Calculated properties

Task: estimate the r²SCAN result for a Ga atom (bonded to 5 O; to 4 O without the defect; 2.53 Å from the defect) (the higher in coupling of 2 such) at interstitial H (charge -1; as a hydroxyl; nearest metals Ga at 2.5 Å, Ga at 2.5 Å, Ga at 2.8 Å, Ga at 2.9 Å and In at 3.0 Å) in amorphous InGaZnO4 (remark: such values missed their lab check; a learned potential made the glass; metals trap two of the electrons, and in HSE06 such forms are almost never as stable as charge +1; includes a lasting rearrangement of the glass).
Answer: quadrupole coupling C_Q of ⁷¹Ga 15.6 MHz and field-gradient asymmetry η 0.61